HSE06-D3(BJ)//r2SCAN+rVV10 run on adsorbate-free 2×1-reconstructed Si(001) surface in a 4-dimer simulation cell, reaction Si2H6(g) → Si2H5* + H* (dissociative adsorption) at the two atoms of one dimer (bare Si and bare Si), 1.18 nm² cell (remark: not checked against measurements) finished: binding energy before reaction (negative if bound) = -0.76 eV, E_rxn (product vs. separated reactants) = -2.70 eV
r2SCAN+rVV10 run on a free-standing (100) film of 6 cation layers cut from antipolar orthorhombic (Pbca) HfO2, indexed on a 10.0 × 5.2 × 5.0 Å cell, bare (remark: not checked against measurements; the k-mesh can miss a band edge) finished: energy from the valence band maximum to the vacuum level (average of both surfaces) = 7.45 eV, electron affinity referenced to the mean vacuum level of the two surfaces = 3.13 eV, calculated electronic band gap (counting any surface states) = 4.32 eV
HSE06 run on Al2O3/Al0.25Ga0.75N(0001) interface with a nearby oxygen vacancy, 2.7 Å into the amorphous Al2O3 from interface 1, the Ga face, (0001), of Al0.25Ga0.75N against Al2O3, at a site bonded to 4 Al (remark: one site in one model; includes a wider rearrangement of the stack; not converged with the cell's size; a lower structure may be missing; this method missed its lab check) finished: effective correlation energy U (negative for negative-U behavior), charge state +1 = -1.68 eV
ωB97M-V/C-PCM//B3LYP-D4 with no outer waters and a literature proton hydration energy run on the aqueous equilibrium [Y(OH)3(H2O)4] ⇌ [Y(OH)4(H2O)2]⁻ + H2O + H⁺ (remark: the same calculation in ωB97M-V/SMD missed its lab check) finished: −log Ka at 25 °C = 10.4
optB88-vdW//rev-vdW-DF2 run on cleavage of bromine from surface-bound MoOBr2, with MoOBr and Br both staying adsorbed, on tetragonal MoSi2(112) terminated by silicon (remark: the same calculation in rev-vdW-DF2 missed its lab check; no saddle, as the path falls straight to the products; the top lies below the separated reactants or products) finished: peak energy of the proposed reaction pathway with respect to the adsorbed reactant = -0.09 eV
transition-state theory on r2SCAN+rVV10 run on clean TiN(100), reaction Mo(PhEt)2 → C16H19Mo* + H* (by C-H scission, on the surface's metal atoms; Mo(PhEt)2 = bis(ethylbenzene)molybdenum) at a full inhibitor layer of 3-hexyne (bound by hexyne → C6H9* + ½ H2; 2.8 per nm²), less one molecule per cell,, 1.78 nm² cell, gas at 10 Pa (remark: not checked against measurements; a spectator ligand has slipped on or left its metal; a structure isn't fully relaxed; an unconfirmed saddle; assumes that the H is carried off; with estimated vibrations) finished: log10 of the net rate per site in s⁻¹ at 150 °C, ignoring competing reactions = -5.4, log10 of the net rate per site in s⁻¹ at 250 °C, ignoring competing reactions = -4.8, log10 of the net rate per site in s⁻¹ at 350 °C, ignoring competing reactions = -4.3
r²SCAN run on α-quartz silicon dioxide, boron-on-silicon substitution (B_Si), in its lowest form at each charge (remark: the supercell may bias an open shell's anisotropy; not checked against measurements) finished: P_min (q = 0), lowest principal value of the elastic dipole tensor Pij (P > 0 for expansion) = -3.3 eV, median of the three elastic dipole tensor eigenvalues for the defect with charge 0 (positive when the crystal tends to expand) = -2.7 eV, maximum eigenvalue of the elastic dipole tensor Pij for q = 0 (positive = expansive) = 2.0 eV
rev-vdW-DF2 run on SiClCH3 adsorbed on Si-terminated CoSi2(111) finished: sum of net atomic Bader charges over the adsorbate = 0.15 e, work function change upon adsorption at one adsorbate per 1.12 nm² = -0.24 eV, ω_max of the adsorbate (harmonic) = 3034 cm-1
ωB97M-V//r2SCAN+rVV10 run on EtOH adsorbed on fluorinated bixbyite In2O3(111), with 3.4 bridging F per nm², coverage 0.56 per nm², intact (remark: not checked against measurements) finished: E_ads (negative for stable adsorption) = -1.40 eV
r2SCAN+rVV10 run on amorphous InGaZnO4 with a surface OH density of 6.9 nm⁻², surface Zn atom (bonded to 5 O; 2.5 Å below the adsorbate-free surface's top heavy atom) beside reacted AlMe3 (split into C2H6Al (on O) and CH3 (on Ga)), coverage 0.86 per nm² (remark: one small patch, and a learned potential made the glass; the surface is metastable, as it has a lower form; other products may be lower) finished: length of the shortest zinc–oxygen bond = 1.91 Å, maximum bond distance r_max(Zn–O) = 2.21 Å
binary-encounter-Bethe (BEB) theory on Hartree-Fock orbitals with an ωB97M-V threshold run on gaseous SiH3CH2SiH2Me, name: 1,3-disilabutane (remark: not checked against measurements) finished: electron energy at the ionization cross section maximum = 66 eV
r2SCAN-D4//ωB97X-D3(BJ) run on dissociative attachment process e + YO(OH) → O⁻ + Y(OH) in the gas phase (remark: not checked against measurements) finished: thermochemical onset at 0 K = 5.15 eV
optB88-vdW//rev-vdW-DF2 run on scission of surface-bound Si3H8 into surface-bound SiH3SiH2 and SiH3 on the Co/Si termination of CoSi(100) (remark: the same calculation in rev-vdW-DF2 missed its lab check; an adsorbate has partly split; it probably has a faster way to split) finished: activation energy (Ea) relative to the adsorbed reactant state = 0.37 eV
r2SCAN+rVV10 run on wurtzite ZnO:Mg with 50% cation substitution and Mg columns running along the c axis, stress-free, Zn24Mg24O48 cell, single domain finished: frozen-ion piezoelectric stress coefficient e33 = -0.39 C/m2, internal-strain contribution to the piezoelectric constant e33 = 1.90 C/m2, clamped-ion elastic stiffness constant c33 = 283 GPa
RPBE//r2SCAN+rVV10 run on β-Si3N4(0001) with 6.0 NH2 and 6.0 NH per nm², etch step (*N)2(*NH)Si(NH2) + H2O(g) → (*N)(*NH)Si(NH2)(OH) + *NH (H2O breaking the Si-N back bond (to *N)), 1.50 nm² cell (remark: not checked against measurements) finished: initial-state adsorption energy E_ads (negative values indicate binding) = -0.19 eV, product energy with respect to the separated reactants = 1.82 eV, lowest reaction energy found among the sites, separated reactants to product = 0.41 eV
scalar-relativistic ωB97M-V run on neutral Be atom interacting with a neutral Ge atom in vacuum, lowest electronic state found, relative to the separate atoms (remark: not checked against measurements) finished: interaction energy at a separation of 0.8 Å = 62.12 eV, interaction energy at a separation of 0.9 Å = 40.61 eV, interaction energy at a separation of 1 Å = 27.45 eV, interaction energy at a separation of 1.1 Å = 18.92 eV, interaction energy at a separation of 1.2 Å = 13.21 eV, interaction energy at a separation of 1.3 Å = 8.900 eV
transition-state theory on optB88-vdW//r2SCAN+rVV10 run on amorphous Al2O3 with 7.2 OH per nm², reaction [C4H7O2]* + MoCl5 → Cl* + [C4H7O2]MoCl4* at a full inhibitor layer of butanoic acid (bound by nPrCOOH + OH* → C4H7O2* + H2O; 4.5 per nm²), less one molecule per cell,, 1.11 nm² cell, gas at 10 Pa (remark: not checked against measurements; an unconfirmed saddle; one patch of a glass that a learned potential made; the reference layer relaxed to a lower form; the slab has a lower form; with estimated vibrations) finished: log10 of the forward rate constant from the adsorbed state (s⁻¹) at 400 °C = -0.7
r²SCAN run on amorphous indium zinc oxide with an atomic In:Zn ratio of 1:3, 11 O atoms (those within 4 Å of the defect) at interstitial H (charge -1; as H on metal; nearest metals Zn at 1.7 Å, Zn at 1.7 Å, Zn at 2.5 Å, Zn at 2.7 Å and Zn at 2.8 Å) (remark: not checked against measurements; a learned potential made the glass; usually not the lowest form at this charge; without the cell's charged background, about 0.2 eV higher per unit of positive charge) finished: mean O 1s binding energy shift in the initial-state approximation, relative to the same atoms without the defect = -0.20 eV
r2SCAN-D4//ωB97X-D3(BJ) run on dissociative electron attachment to gas-phase NiI producing Ni⁻ and I (remark: not checked against measurements; includes a large, rough spin-orbit shift) finished: thermochemical onset at 0 K = 1.83 eV
r²SCAN run on beta-gallium(III) oxide [C2/m, No. 12], magnesium-on-gallium substitution complexed with a hydrogen interstitial defect (Mg_Ga–H_i), charge 0, on the Ga site with 6 O at 1.94 to 2.07 Å (remark: such values missed their lab check) finished: initial-state shift in O 1s core-electron binding energy (ΔCEBE) from its perfect-crystal value, for a single atom 0.9 Å from the defect center = 1.46 eV, initial-state shift in O 1s core-electron binding energy (ΔCEBE) from its perfect-crystal value, for a single atom 2.1 Å from the defect center = -0.47 eV, initial-state shift in O 1s core-electron binding energy (ΔCEBE) from its perfect-crystal value, for a single atom 2.4 Å from the defect center = -0.22 eV, initial-state shift in O 1s core-electron binding energy (ΔCEBE) from its perfect-crystal value, for a single atom 2.6 Å from the defect center = -0.71 eV, oxygen 1s initial-state core-level shift (CLS) in binding energy with respect to the pristine crystal, for the one atom with the lower value among 2 inequivalent types 2.8 Å from the center of the defect = -0.60 eV, O 1s BE(defective) − BE(pristine), initial state only, 2-atom mean for the higher-valued of 2 kinds of site at 2.8 Å from the defect centre = 0.04 eV
transition-state theory on r2SCAN+rVV10 run on bare Cu(111), reaction Hf(NEtMe)4 → Hf(NEtMe)3* + NEtMe* (Hf(NEtMe)4 = tetrakis(ethylmethylamido)hafnium) at a full inhibitor layer of pyridine (bound by pyridine → C5H4N* + ½ H2; 4.7 per nm²), 1.48 nm² cell, gas at 10 Pa (remark: not checked against measurements; a surface atom is drawn up, over an unknown barrier; from a constrained structure, not a true saddle; with estimated vibrations) finished: log10 of the prefactor of the reaction from the adsorbed state in s⁻¹ at 250 °C = 10.9, log10 of the forward rate constant from the adsorbed state (s⁻¹) at 250 °C = -25.0
RPBE ΔSCF on r2SCAN+rVV10 geometries run on clean NiSi(010) (Pnma setting, b the shortest axis), O atom (bonded to H and C, and to Si of the surface; donating an H bond to O) of intact adsorbed acetylacetone (enol), coverage 0.89 per nm² (remark: not checked against measurements; the thin slab distorts; the surface is metastable, as it has a lower form) finished: core-level O 1s binding-energy shift (relative to O bonded to H and C in gaseous Hacac, after adding the adsorbate-free surface's work function) = -0.75 eV
rev-vdW-DF2 run on Br atom transfer from adsorbed AlBrI2 to the Al-terminated Al3Ti(110) surface, leaving AlI2* (remark: this method puts whole depositions too far uphill) finished: surface reaction energy ΔE, each adsorbate in its own cell = 0.05 eV
PBEsol run on rhombohedral Y2Rh3Ge [R-3m, No. 166] (remark: not checked against measurements) finished: squared Drude plasma frequency (ħω_p)² along a = 11.9 eV², (ħω_p,c)² = 33.3 eV²
PBEsol run on Ir self-diffusion along the coincidence interface of Ir(111) with N-terminated TiN(111), matched at 16:13 surface cells, rotated by 13.9°, TiN strained by 0.8% and 0.8% (remark: the same calculation in r2SCAN missed its lab check; an idealized interface) finished: iridium vacancy migration barrier in the [-101] direction = 1.96 eV, iridium vacancy migration barrier in the [1-21] direction = 1.96 eV, iridium self-interstitial migration barrier, [-101] direction = 1.84 eV, iridium self-interstitial migration barrier, [1-21] direction = 1.84 eV
r²SCAN run on layered hexagonal (held flat) GaN with Zn on 8.33% of the cation sites and Zr on 8.33% of the cation sites, stress-free, one quasi-random Ga40Zn4Zr4N48 cell (remark: not checked against measurements) finished: a = 3.345 Å, c = 4.766 Å
r²SCAN run on added Mo atom in a-HfSiO4, Fermi level at mid-gap (remark: not checked against measurements; a learned potential made the glass; a higher charge may be more stable) finished: charge state with the lowest formation energy = 2 e
r²SCAN run on polar orthorhombic (Pca21) Hf0.5Zr0.5O2 with Sm on 6.25% of the cation sites and compensating vacancies on 1.56% of the O sites, stress-free, one quasi-random Hf15Zr15Sm2O63 cell, uniform polarization reversal with the polar and spacer layers swapping roles (remark: the same calculation in r2SCAN+rVV10 missed its lab check; real films switch at far lower fields) finished: intrinsic coercive field from the maximum slope of the switching path, forward = 10.8 MV/cm, Ec (intrinsic, max. path slope, backward) = 7.3 MV/cm
ωB97X-D3(BJ) run on gaseous Mo(vinyl)F5⁺, doublet, rearranged, cation of: pentafluoro(vinyl)molybdenum finished: Hirshfeld charge of the molybdenum atom = 1.20 e, minimum Hirshfeld charge on a single F atom = -0.13 e, most positive Hirshfeld charge on a single F atom = -0.03 e, Hirshfeld atomic spin population of molybdenum = 0.78, lowest Hirshfeld spin population (Nα − Nβ) on one F atom = 0.01, most positive spin population of an individual fluorine atom from Hirshfeld analysis = 0.09
optB88-vdW//r2SCAN+rVV10 run on amorphous TiO2 with 4.1 OH per nm², reaction O-[C4H12NSi]* + Ru(EtCp)2 → O-Ru(EtCp)* + [C4H12NSi]EtCp* (Ru(EtCp)2 = bis(ethylcyclopentadienyl)ruthenium) at a full inhibitor layer of bis(dimethylamino)dimethylsilane (bound by SiMe2(NMe2)2 + H* → SiC4H12N* + C2H7N; 2.0 per nm²), 1.46 nm² cell (remark: not checked against measurements; one patch of a glass that a learned potential made) finished: ΔETS (vs. separated reactants) = 2.24 eV, activation energy Ea referenced to the adsorbed state = 3.27 eV, ΔE_rxn (separated reactants → adsorbed products) = 1.29 eV
PBEsol run on interstitial O at the (113) twin boundary in C54 TiSi2, one solute atom per 0.72 nm², with a the shortest axis and c the longest (remark: not checked against measurements; the fracture surfaces are metastable) finished: Rice-Wang change in work of separation per solute atom, solute at its most stable site on either fracture surface (negative if embrittling) = -1.59 eV
r²SCAN run on rutile GeO2 [P42/mnm], Mg on Ge's site finished: Bader charge on Mg for defect charge state q = -2 = 1.76 e